Calculated properties

ZnInGaO4 [R3m], Nb on Ga's site by DD-RSH-CAM → shortest Nb–O bond length, q = +2 1.87 Å, off-center distance of the Nb dopant, charge state +2 0.00 Å, shortest Nb–O bond length, q = +1 1.87 Å, off-center distance of the Nb dopant, charge state +1 0.09 Å
Mg-doped polar orthorhombic HfO2 (Pca2₁) with Mg on 3.12% of cation sites and charge-compensating vacancies on 1.56% of O sites, (001) film, -1% biaxial strain, one Hf31MgO63 SQS by r2SCAN+rVV10 → calculated density 10.436 g/cc, effective frequency of the polar phonons 319 1/cm
tetragonal MoSi2 [I4/mmm, tetragonal], suspended 1.65 nm diameter [100]-oriented nanowire, Mo17Si34 per period, 51 atoms in total by PBEsol on rescaled r2SCAN geometries (remark: functionals differ widely on its moments; its moments gain little, and may vanish with more k-points) → DOS at E_F 0.429 states/(eV atom)
bare (0001) surface of α-Al2O3, C atom (in C9H24HfN3; bonded to 3 H and C; 3.2 Å above the adsorbate-free surface's top heavy atom; one of 2 alike) of the adsorbed product of the step Hf(NEtMe)4 → Hf(NEtMe)3* + NEtMe*, adsorbed at a surface density of 0.73 × 10¹⁴ per cm² by PBEsol ΔSCF on r2SCAN+rVV10 geometries (remark: not checked against measurements; the product may have lower forms) → shift in C 1s binding energy from that of C bonded to 3 H and another C in tetrakis(ethylmethylamino)hafnium vapour -0.39 eV
orthorhombic IrSi [Pnma, orthorhombic], Ir vacancy (V_Ir) by PBEsol + transition-state theory with r2SCAN vibrations (remark: the same calculation in r2SCAN missed its lab check on diffusion in compounds; the perfect crystal would probably distort at 0 K; a lower path may exist; the crystal distorts easily, so it may depend on the cell; an unusually small prefactor, for which the harmonic approximation is untested) → base-10 logarithm of the c-axis defect diffusivity in cm²/s at 300 °C -29.2
tetragonal Y2Ni2In [P4/mbm, tetragonal], r²SCAN geometry by r2SCAN + Boltzmann transport with a constant mean free path (remark: not checked against measurements) → orbital MR (B ⊥ I, Bλ = 100 T nm, three-axis average) 3.0 %, orbital MR (B ⊥ I, Bλ = 1000 T nm, three-axis average) 64 %, orbital Δρ/ρ (B ∥ I, three-axis average, Bℓ = 100 T nm) 1.1 %, orbital Δρ/ρ (B ∥ I, three-axis average, Bℓ = 1000 T nm) 14 %
gas-phase reaction OsCp2 + H2O → OsCp(OH) + CpH by PBE0-D3(BJ) (remark: not checked against measurements; the saddle lies below the separated products; the barrier from the reactants' complex may be much higher) → ΔH^‡ at 298 K for one step, referenced to isolated reactants 207.5 kJ mol⁻¹, ΔS^‡ of the elementary step at 298 K and 1 bar, vs. separated reactants -130 J/(mol K)
dried a-SiO2 with strained, exposed Si atoms and 1.4 free OH groups per nm², C atom (in C8H24N4Ta; bonded to 3 H and N; one of 8 alike) of reacted Ta(NMe2)5 (split into C8H24N4Ta (on O) and C2H6N (on Si)), adsorbed at a surface density of 0.69 × 10¹⁴ per cm² by r2SCAN ΔSCF on r2SCAN+rVV10 geometries (remark: its lab check passed, but had no case like this; one small patch, and a learned potential made the glass; the surface is metastable, as it has a lower form; other products may be lower) → carbon 1s ionisation energy referred to the adsorbate-free surface's vacuum level after calibration against a single measured line 290.87 eV
S vacancy near the h-BN/monolayer MoS2 interface, 1.5 Å inside the 1L-MoS2 from interface 2, site with 3 bonds to Mo by r2SCAN+rVV10 (remark: one site in one model; includes a wider rearrangement of the stack; not converged with the cell's size; a broken-symmetry spin state; the same calculation in HSE06 missed its lab check) → spacing of the (q/q−1) and (q+1/q) charge transition levels, U_eff = ε(q/q−1) − ε(q+1/q), at q = -1 0.69 eV
gas-phase dissociative electron attachment e⁻ + Si(CH2SiMe3)F3 → SiF3⁻ + CH2SiMe3 by r2SCAN-D4//ωB97X-D3(BJ) (remark: not checked against measurements) → reaction threshold energy from thermochemistry at 0 K 1.95 eV
GaN (wurtzite), Zn content 12.5% and Sn content 12.5% of cation sites, cell and ions relaxed to zero stress, one Ga36Zn6Sn6N48 SQS cell, single ferroelectric domain by DFT-PBEsol (remark: not checked against measurements; the gap is narrow, which makes responses unsure) → e33 piezoelectric coefficient 0.88 C/m², e31 piezoelectric coefficient -0.48 C/m², e15 piezoelectric coefficient -0.32 C/m², e31,f piezoelectric coefficient of a substrate-clamped film -0.73 C/m²
amorphous In-Ga-Zn oxide (In:Ga:Zn = 5:1:6), O atom (bonded to 1 In and 3 Zn; 3.54 Å from the defect) at an O vacancy (charge +2; the missing O was bonded to 2 In and 1 Zn; nearest metals Zn at 2.1 Å, In at 2.4 Å, In at 2.4 Å, Zn at 3.0 Å and In at 3.3 Å) by DFT-r2SCAN (remark: such values missed their lab check; a learned potential made the glass; includes a lasting rearrangement of the glass; the sign means little, as η is near 1) → ¹⁷O quadrupolar coupling constant C_Q -2.17 MHz, electric-field-gradient (EFG) asymmetry η 0.92
bimolecular gas-phase exchange ScCl3 + Al(CH3)3 → Sc(CH3)Cl2 + Al(CH3)2Cl by PBE0-D3(BJ)//ωB97X-D3(BJ) (remark: not checked against measurements) → ΔH of reaction at 298 K 44.4 kJ mol⁻¹
HCl adspecies on the Si termination of C54 TiSi2(111) by detailed balance with unit sticking on rev-vdW-DF2 (remark: this method missed its lab check on binding energies) → log10 k_des(200 °C) in s⁻¹ 11.9, log10 k_des(300 °C) in s⁻¹ 12.1, log10 k_des(400 °C) in s⁻¹ 12.3
polar orthorhombic (Pca21) Hf0.5Zr0.5O2 with Ba on 6.25% of the cation sites and Ta on 12.5% of the cation sites, stress-free, one quasi-random Hf13Zr13Ta4Ba2O64 cell by r2SCAN+rVV10 → cell volume normalised by the number of cation sites 34.14 Å³, mean polar displacement of the anions from their fluorite sites 0.298 Å
a-Ta2O5 slab with 4.7 surface OH per nm², reaction C2H3O2* + H2 → AcOH + H* at a full inhibitor layer of acetic acid (bound by AcOH + OH* → C2H3O2* + H2O; 3.9 per nm²), supercell area 1.27 nm², p_gas = 10 Pa by transition-state theory on rev-vdW-DF2//r2SCAN+rVV10 (remark: r2SCAN+rVV10 missed its lab check on layers' densities and losses; one patch of a glass that a learned potential made; the loss may only thin the layer; the reference surface relaxed to a lower form; the slab has a lower form) → log10 of net reaction events per site per second at 150 °C, disregarding competing reactions -15.7, log10 of net reaction events per site per second at 250 °C, disregarding competing reactions -11.3, log10 of net reaction events per site per second at 350 °C, disregarding competing reactions -8.4, log10 of net reaction events per site per second at 450 °C, disregarding competing reactions -6.3
Ta(HI)NI adsorbed on the N-terminated (10-11) surface of ε-TaN by rev-vdW-DF2 (remark: some starts fell apart, so it may be short-lived) → intra-adsorbate Ta–N bond length 1.89 Å
orthorhombic HfMoSi [Pnma, orthorhombic], after r2SCAN structural relaxation, unit cell with b < a < c by DFT-PBEsol → areal ballistic conductance for transport normal to the (001) plane 0.369 ×10¹⁵ S/m², areal ballistic conductance for transport normal to the (100) plane 0.385 ×10¹⁵ S/m², areal ballistic conductance for transport normal to the (010) plane 0.341 ×10¹⁵ S/m², areal ballistic conductance for transport normal to the (110) plane 0.360 ×10¹⁵ S/m², areal ballistic conductance for transport normal to the (101) plane 0.376 ×10¹⁵ S/m², areal ballistic conductance for transport normal to the (011) plane 0.342 ×10¹⁵ S/m²
orthorhombic Lu3Ir3Ga8 [Immm, orthorhombic], r²SCAN geometry, a < b < c setting by r2SCAN with spin–orbit coupling → areal ballistic conductance for transport normal to the (111) plane 0.371 ×10¹⁵ S/m²
AlN in the B4 (wurtzite) structure, (0001) film, ε_xx = ε_yy = -2% by DFT-PBEsol (remark: not checked against measurements) → lattice constant a 3.051 Å, lattice constant c 5.040 Å
the reaction AlO* → Al* + O* on Ru(0001) by RPBE//rev-vdW-DF2 (remark: this method puts whole depositions too far uphill) → ΔE of reaction with adsorbates at infinite separation -0.13 eV
gas-phase DEA pathway of InCl3(NH3) with InCl3⁻ as the ionic fragment and NH3 as the neutral fragment by CCSD(T)//ωB97X-D3(BJ) (remark: not checked against measurements) → reaction threshold energy from thermochemistry at 0 K -1.17 eV
hydroxylated wurtzite ZnO(0001) surface with a bridging OH density of 5.6 nm⁻², reaction O-H* + Sn(OMe)4 → O-Sn(OMe)3* + MeOH (first ligand exchange), surface supercell of 1.08 nm² by rev-vdW-DF2//r2SCAN+rVV10 (remark: not checked against measurements; the polar slab has an unscreened field) → reaction energy ΔE, separated reactants → separated products -1.67 eV, reaction energy for the lowest-energy site found, between separated reactants and separated products -1.72 eV, reaction energy from separated reactants to adsorbed products, before desorption -2.27 eV, product desorption energy 0.60 eV
GaMe3 adsorbed on a free monolayer of MoS2, coverage 0.72 per nm², intact by RPA@PBEsol//r2SCAN+rVV10 (remark: not checked against measurements) → binding energy to the surface (negative if bound) -0.40 eV
Si0.5Ge0.5(001)-(2×1) with all other surface sites capped by H, band of the Si-Si stretch of SiH3 bonded to Si (mixed with the motion of the slab's own bonds; 2 modes per cell) at the reacting site after the step Si2H6(g) → SiH3* + SiH3* (at the two atoms of one dimer (bare Si and bare Si)), simulation cell of 2.5 nm² by r2SCAN+rVV10 (remark: the product may have lower forms) → intensity-weighted band center in the harmonic approximation 465 1/cm, harmonic vibrational frequency upon H-to-D isotopic substitution 463 1/cm
the reaction Mo((CH3)3CN)(N(CH3)2)* → Mo(N(CH3)2)* + (CH3)3CN* on Mo(110) by harmonic transition-state theory on rev-vdW-DF2 (remark: this method missed its lab check on barriers; no saddle was found on the path) → log₁₀ of the forward rate constant k_f (s⁻¹) at 200 °C 11.7, log₁₀ of the forward rate constant k_f (s⁻¹) at 300 °C 12.1, log₁₀ of the forward rate constant k_f (s⁻¹) at 400 °C 12.4, log10 of the backward rate constant in site⁻¹ s⁻¹ at 300 °C and unit coverages 10.8
γ-InSe [R3m, rhombohedral], interstitial Mo (Mo_i), chemical potentials referenced to the elemental phases by rev-vdW-DF2 with HSE06 band edges (remark: a lower state may be missing; not checked against measurements) → formation energy ΔE_f with the Fermi level at the center of the bandgap 3.51 eV, lowest-formation-energy charge state at midgap 2 e
a-InGaZnO (In:Ga:Zn = 1:1:4), O atom (bonded to 2 In and 2 Zn; 3.18 Å from the defect) at an O vacancy holding one H (charge -1; as H on metal; the missing O was bonded to 1 In, 1 Ga and 2 Zn; nearest metals Zn at 1.6 Å, In at 1.6 Å, Zn at 2.1 Å, Zn at 2.4 Å and Ga at 2.9 Å) by DFT-r2SCAN (remark: not checked against measurements; a learned potential made the glass; it may ionize in a larger cell; metals trap two of the electrons, and in HSE06 such forms are almost never as stable as charge +1; without the cell's charged background, about 0.2 eV higher per unit of positive charge; with the core hole its sign may differ) → initial-state oxygen 1s core-electron binding energy minus its mean value in the film without defects -0.05 eV, initial-state chemical shift of the O 1s XPS binding energy from the same atom's defect-free value -0.01 eV
a-Si3N4 surface bearing 4.3 NH2 groups and 4.3 NH groups per nm², reaction NH2* + MeSO3H → O3SMe* + NH3 (MeSO3H = methanesulfonic acid), supercell area 1.16 nm², p_gas = 10 Pa by transition-state theory on r2SCAN+rVV10 (remark: this method missed its lab check on sticking probabilities; its edge-sharing tetrahedra may be unusually reactive; one patch of a glass that a learned potential made; the slab has a lower form) → Arrhenius activation energy of the reaction from the adsorbed state at 250 °C 0.58 eV, log10 of the forward prefactor in s⁻¹ at 250 °C, with the adsorbed state as the initial state 12.3, log10 of the rate constant from the adsorbed state in s⁻¹ at 250 °C 6.7, log10 of the reverse rate constant in s⁻¹ at 250 °C 3.1, log10 of the reaction probability at 250 °C -0.7
amorphous In-Ga-Zn oxide (In:Ga:Zn = 1:1:2), O atom (bonded to 1 In, 1 Ga and 2 Zn; 3.90 Å from the defect) at interstitial H (charge +1; as a hydroxyl; nearest metals Zn at 2.4 Å, Zn at 2.6 Å, Zn at 2.9 Å, In at 2.9 Å and In at 3.4 Å) by LAK on r2SCAN geometries (remark: such values missed their lab check; a learned potential made the glass) → ¹⁷O quadrupolar coupling constant C_Q 2.54 MHz
Si–O bond cleavage in Si(OSiH3)F2-OSiH3 (a cluster model of SiO2) by HF in aqueous solution, extra explicit waters: 2, etchant: 1 M, mechanism: associative by ωB97M-V/SMD//B3LYP-D4 (remark: this method missed its lab check; in ωB97M-V/SMD it lies below a neighboring minimum, so is no barrier from that side) → TS2 free energy referenced to the free reactants (H-transfer step, T = 25 °C) 33.6 kJ mol⁻¹, Gibbs free energy change from the isolated reactants to transition state 3 (silicon–oxygen bond scission) at 25 °C 38.7 kJ mol⁻¹
AlMe2(OiPr) adsorbed on TiN(111), with a full layer of O in the places of the next N, not dissociated, surface concentration 1.08E14 cm-2 by r2SCAN+rVV10 (remark: an idealized termination; a bond of the surface opens) → total Bader charge summed over the adsorbate atoms, net of nuclear charge 0.24 e, adsorbate-induced work function change -1.52 eV